Formula & Symmetry & Theory & Remark & Result & lab value \\
\hline
Ca$_3$Fe$_2$Si$_3$O$_{12}$ & Ia$\bar{3}$d & r2SCAN+U & - & Néel temperature 12 K; MFA critical temperature T$_c$ 18 K; asymptotic Curie temperature -38 K; magnon bandwidth W 2.3 meV; max. magnon speed 1.2 km s⁻¹ & Néel temperature 12 K (garnet) \\
Mg$_2$Ag$_5$Al$_5$ & Pmmm & DFT-r2SCAN & - & product of resistivity and electron mean free path along the least favourable axis 18.8 ×10⁻¹⁶ Ω m² & - \\
Ni2ZrSb & P63/mmc & DFT-r2SCAN & - & formation energy -0.59 eV/atom & - \\
PrPd2Si (praseodymium palladium silicide) & Pnma & DFT-r2SCAN & - & nearest-neighbour Pd–Si distance 2.52 Å; nearest-neighbour Pr–Pd distance 3.00 Å & - \\
LiRhO$_2$ & Fd$\bar{3}$m & DFT-r2SCAN & - & valence-band separation E$_{v1}$ − E$_{v2}$ 0.00 eV & - \\
CsAsTeO$_6$ & P312 & DFT-r2SCAN & - & m$_h$ (∥ ab) 5.4 m_0; effective mass of holes in the c direction 7.9 m_0 & - \\
Sr2MgGe2O7 & P-421m & DFT-r2SCAN & - & shear modulus 39.1 GPa; elastic modulus 101 GPa; Poisson's ratio ν 0.30; crystal density 4.27 g/cm^3; bulk modulus −V(∂P/∂V) 83.8 GPa; A$_U$ 0.15 & - \\
MgCoMn3O8 & R-3m & r2SCAN+U & - & VB effective density of states at room temperature 5.1e+20 cm⁻³; E(VB) − E(VB−1) in the spin channel of the valence-band maximum 0.05 eV; energy separation between the spin-up and spin-down valence-band maxima 0.04 eV & - \\
La2HfO5 & Pnma & DFT-HSE06 & - & calculated band gap E$_g$ 5.57 eV & - \\
Mg$_5$Pt & Cmcm & DFT-r2SCAN & - & mean Bader basin volume V$_{Bader}$ of Mg 15.5 Å^3; mean Bader basin volume V$_{Bader}$ of Pt 48.8 Å^3 & - \\
LiAgSe & Fddd & DFT-r2SCAN & - & energy above the convex hull 25 meV per atom; cohesive energy E$_c$ 3.08 eV/atom; crystal density 5.00 g/cm^3 & - \\
Sr$_2$NiPdGa$_4$ & Amm2 & DFT-r2SCAN & - & orbital-resolved DOS at E$_F$ for Sr 4d (eV⁻¹ per Sr atom) 0.35; orbital-resolved DOS at E$_F$ for Ni 3d (eV⁻¹ per Ni atom) 0.43; orbital-resolved DOS at E$_F$ for Pd 4d (eV⁻¹ per Pd atom) 0.17; orbital-resolved DOS at E$_F$ for Ga 4s (eV⁻¹ per Ga atom) 0.045; orbital-resolved DOS at E$_F$ for Ga 4p (eV⁻¹ per Ga atom) 0.39 & - \\
HfAgSi & P-6m2 & DFT-r2SCAN & - & shear modulus 53.3 GPa; elastic modulus 142 GPa; Poisson's ratio ν 0.34; crystal density 10.2 g/cm^3; bulk modulus −V(∂P/∂V) 142 GPa; A$_U$ 1.1 & - \\
MgRhSb & F$\bar{4}$3m & DFT-r2SCAN & - & per-atom electron population of the occupied Rh(4d) states 8.7; barycentre of the filled part of the Rh 4d band referenced to the Fermi energy -2.43 eV; per-atom electron population of the occupied Sb(5s) states 1.7; barycentre of the filled part of the Sb 5s band referenced to the Fermi energy -9.94 eV; per-atom electron population of the occupied Sb(5p) states 3.7; barycentre of the filled part of the Sb 5p band referenced to the Fermi energy -3.54 eV & - \\
Ti$_2$AlSi$_3$ & Amm2 & DFT-r2SCAN & - & N(E$_F$) 0.33 per eV per atom & - \\
AuGeTe & Pca21 & DFT-r2SCAN & - & DOS at the Fermi level (SOC included) 0.48 per eV per atom & - \\
Ni$_3$Co$_3$Te$_8$ & R$\bar{3}$m & DFT-r2SCAN & - & average QTAIM charge of Ni 0.04 e; average QTAIM charge of Co 0.14 e; average QTAIM charge of Te -0.07 e & - \\
K3Li2RuF9 (potassium lithium ruthenium fluoride) & P-3m1 & DFT-r2SCAN & - & formation energy -2.77 eV/atom & - \\
Sr$_2$PdGa$_{10}$ & I4/mmm & DFT-r2SCAN & - & intraband plasma frequency 4.73 eV; square root of the mean-square Fermi velocity 7.72 ×10⁵ m/s; ρ$_{0λ}$ product 18.0 ×10⁻¹⁶ Ω m²; ω$_p$,min 2.84 eV; ω$_p$,max 5.43 eV; ρλ product along the best axis 14.0 ×10⁻¹⁶ Ω m² & - \\
VCr$_2$Mn & I4/mmm & DFT-r2SCAN & - & bare Drude plasma energy 3.43 eV; minimum Drude plasma frequency over polarization directions 2.97 eV; ħω of the lowest plasmon 15.77 eV; absorptance averaged over the solar spectrum in the opaque limit 46 %; visible light transmittance of a 10 nm film 14 %; width of the hyperbolic frequency range 0.00 eV & - \\
RhPdGa & I4mm & DFT-r2SCAN & - & average QTAIM charge of Rh -0.38 e; average QTAIM charge of Pd -0.32 e; average QTAIM charge of Ga 0.70 e & - \\
AuTaS$_2$ & P6$_3$/mmc & DFT-r2SCAN & - & electric field gradient (EFG) V$_{zz}$ at tantalum nuclei -12.5 ×10²¹ V/m²; quadrupole asymmetry parameter for tantalum 0.00; magnitude of the Ta quadrupole coupling constant 959 MHz; highest zero-field quadrupole resonance frequency of the Ta nuclei 205 MHz; electric field gradient (EFG) V$_{zz}$ at sulfur nuclei 5.96 ×10²¹ V/m²; quadrupole asymmetry parameter for sulfur 0.00 & - \\
Ba$_3$PtGa$_3$ & C2/m & DFT-r2SCAN & - & per-atom electron population of the occupied Ba(5p) states 5.9; barycentre of the filled part of the Ba 5p band referenced to the Fermi energy -14.02 eV; per-atom electron population of the occupied Pt(5d) states 9.1; barycentre of the filled part of the Pt 5d band referenced to the Fermi energy -3.24 eV; per-atom electron population of the occupied Ga(4s) states 1.5; barycentre of the filled part of the Ga 4s band referenced to the Fermi energy -5.83 eV & - \\
RbCa(CO$_3$)F & P$\bar{6}$2m & DFT-r2SCAN & - & per-atom electron population of the occupied Rb(4p) states 6.0; occupied Rb 4p band center relative to the valence band maximum -9.27 eV; per-atom electron population of the occupied C(2p) states 1.4; occupied C 2p band center relative to the valence band maximum -5.91 eV; per-atom electron population of the occupied O(2p) states 4.9; occupied O 2p band center relative to the valence band maximum -3.10 eV & - \\
LiGeTaO$_5$ & C2/c & DFT-r2SCAN & - & mean Bader basin volume V$_{Bader}$ of Li 3.4 Å^3; mean Bader basin volume V$_{Bader}$ of Ge 7.9 Å^3; mean Bader basin volume V$_{Bader}$ of Ta 8.9 Å^3; mean Bader basin volume V$_{Bader}$ of O 16.0 Å^3 & - \\
CeTh$_4$O$_{10}$ & R$\bar{3}$m & DFT-r2SCAN & - & nearest-neighbour Ce–O distance 2.34 Å; nearest-neighbour Th–O distance 2.40 Å & - \\
Zr3Cu2Al & P4/mmm & DFT-r2SCAN & - & intraband plasma frequency 3.26 eV; square root of the mean-square Fermi velocity 3.49 ×10⁵ m/s; ρ$_{0λ}$ product 18.7 ×10⁻¹⁶ Ω m²; ω$_p$,min 3.16 eV; ω$_p$,max 3.46 eV; ρλ product along the best axis 16.7 ×10⁻¹⁶ Ω m² & - \\
C5H5ClCuN3O2 & P21/c & r2SCAN with spin–orbit coupling & - & spin-orbit-induced spin splitting in the valence band 0.00 meV; spin-splitting coefficient α$_{VB}$ 0.00 eV Å; spin splitting of the conduction band 0.00 meV; conduction-band spin-splitting coefficient α 0.00 eV Å & - \\
Y$_3$Cu$_4$Si$_2$ & P$\bar{6}$2m & DFT-r2SCAN & - & product of resistivity and electron mean free path along the least favourable axis 21.3 ×10⁻¹⁶ Ω m² & - \\
TiCoPt$_2$ & P4/mmm & DFT-r2SCAN & - & normalized volume derivative of the magnetic moment, (V/M)(dM/dV) 1.42; bulk modulus −V(∂P/∂V) 228 GPa & - \\
Sr$_4$Au$_3$Sn & Pmm2 & DFT-r2SCAN & metallic, and in good metals electrons carry most of the heat & ratio of bulk to shear moduli (K/G) 2.39; compressional wave velocity 2.93 km s⁻¹; transverse speed of sound 1.52 km s⁻¹; v$_m$ 1.70 km s⁻¹; characteristic Debye temperature Θ 161 K; κ$_{ph}$,min 0.34 W/mK & - \\
BiMnIn2S6 & P21/m & r2SCAN+rVV10 & - & elastic tensor component C$_{46}$ 1.3 GPa & - \\